Simulation summary

[MACE-MPA-0 (machine-learned potential)] In2GaAlO6 (Cm), +3% biaxial strain in the (001) plane: energy relative to the unstrained structure = 13.40 meV per atom, mean in-plane normal stress in the tension-positive convention = 5.821 GPa
[PET-MAD-S 1.6 (machine-learned potential)] SrCaCd4Bi4 (P2/m), +3% biaxial strain in the (001) plane, other dimensions held: energy relative to the unstrained structure = 14.19 meV per atom, mean in-plane normal stress in the tension-positive convention = 2.237 GPa
[GFN1-xTB (tight binding)] W2MoS5Se, sheet, +1% uniaxial strain along a shortest lattice vector, other dimensions held: energy relative to the unstrained structure = 0.968 meV per atom, σ_2D (uniaxial, tensile positive) = 1.008 N/m
[PW91] Bi2Te3, sheet, +2% biaxial strain in its plane: energy relative to the unstrained structure = 5.903 meV per atom, average in-plane stress (tensile positive) = 1.238 N/m
[MACE-MPA-0 (machine-learned potential)] CZTSe (Cu2ZnSnSe4) (I-42m, #121), ε_biax = -0.8% in the (110) plane: energy relative to the unstrained structure = 0.920 meV per atom, mean in-plane normal stress in the tension-positive convention = -0.775 GPa
[PBEsol] HZO (HfZrO4) (Pc, #7), ε_biax = -2.4% in the (001) plane: energy relative to the unstrained structure = 16.05 meV per atom, mean in-plane normal stress in the tension-positive convention = -9.475 GPa
[PBE] Sn2GeSi5 (R3m, #160), (100)-plane biaxial strain: +2%, cell clamped out of plane: energy relative to the unstrained structure = 9.523 meV per atom, mean in-plane normal stress in the tension-positive convention = 2.960 GPa
[PET-MAD-S 1.6 (machine-learned potential)] LaB2 (P6/mmm), -1.5% biaxial strain in the (11-20) plane: energy relative to the unstrained structure = 5.814 meV per atom, mean in-plane normal stress in the tension-positive convention = -4.644 GPa
[PBEsol] wurtzite boron nitride, ε_biax = -1.5% in the (0001) plane: energy relative to the unstrained structure = 9.384 meV per atom, mean in-plane normal stress in the tension-positive convention = -17.44 GPa
[PET-OMat-S (machine-learned potential)] LaIrSi3 (I4mm), -3% biaxial strain in the (001) plane, other dimensions held: energy relative to the unstrained structure = 28.93 meV per atom, mean in-plane normal stress in the tension-positive convention = -9.104 GPa
[CHGNet 0.3.0 (machine-learned potential)] VNbO4 (Cmmm, #65), ε_biax = +3% in the (010) plane: energy relative to the unstrained structure = 23.33 meV per atom, mean in-plane normal stress in the tension-positive convention = 10.56 GPa
[PBE+D3(BJ)] Bi2Te2Se (R-3m, #166), ε_biax = -1% in the (0001) plane: energy relative to the unstrained structure = 1.422 meV per atom, mean in-plane normal stress in the tension-positive convention = -0.720 GPa
[AM05] rutile GeO2 (P42/mnm), -1% biaxial strain in the (001) plane: energy relative to the unstrained structure = 2.013 meV per atom, mean in-plane normal stress in the tension-positive convention = -3.363 GPa
[PET-OMat-S (machine-learned potential)] tetragonal NbRu, [110], [001] shear strain component = +1.2%: energy relative to the unstrained structure = 0.337 meV per atom, shear stress = 0.565 GPa
[PET-OMAD-S (machine-learned potential)] GaInAsSb (P3m1, #156), ε_biax = +0.75% in the (0001) plane: energy relative to the unstrained structure = 0.906 meV per atom, mean in-plane normal stress in the tension-positive convention = 0.696 GPa
[MACE-MPA-0 (machine-learned potential)] B11 TiAg, (110)-plane biaxial strain: +1.6%, cell clamped out of plane: energy relative to the unstrained structure = 6.163 meV per atom, mean in-plane normal stress in the tension-positive convention = 3.327 GPa